Q: What does anisotropic Eliashberg theory in PBEsol give for La₃OsSi₂ (Pnma)?
A: The anisotropic Eliashberg T_c is 8.1 K.

Q: What does anisotropic Eliashberg theory in PBEsol give for TiVSnC (P6₃mc)?
A: The anisotropic Eliashberg T_c is 1.1 K.